{"compound": "LaAgTe", "space_group": "P4/nmm", "method": "r2SCAN+SOC", "volume [Å³/atom]": 30}
{"compound": "NScTi2", "space_group": "Cmmm", "method": "SOGGA11", "volume [Å³/atom]": 16}
{"compound": "AlNiSc", "space_group": "P-62m", "method": "r2SCAN+rVV10", "volume [Å³/atom]": 16}
{"compound": "Au2LuO6Sc", "space_group": "P2/m", "method": "mBEEF", "volume [Å³/atom]": 14}
{"compound": "AlHfPd2", "space_group": "P4/mmm", "method": "r2SCAN", "volume [Å³/atom]": 16}
{"compound": "In2AlGa3As4Sb2", "space_group": "Cm", "method": "PBEsol", "volume [Å³/atom]": 27}
{"compound": "Mg2P2Sr", "space_group": "P-3m1", "method": "r2SCAN", "volume [Å³/atom]": 23}
{"compound": "CuPtZr4", "space_group": "Cmmm", "method": "r2SCAN+rVV10", "volume [Å³/atom]": 20}
{"compound": "Au2NaTe2Tl", "space_group": "P-3m1", "method": "PET-OMAD-S (machine-learned potential)", "volume [Å³/atom]": 27}
{"compound": "ordered InP0.5Sb0.5", "space_group": "P3m1", "method": "MACE-MPA-0 (machine-learned potential)", "volume [Å³/atom]": 31}
{"compound": "CaZnBr2", "space_group": "R-3m", "method": "HSE06", "volume [Å³/atom]": 46}
{"compound": "ordered CdS0.8Se0.2", "space_group": "R3m", "system": "P = 6 GPa", "method": "HSE06", "volume [Å³/atom]": 24}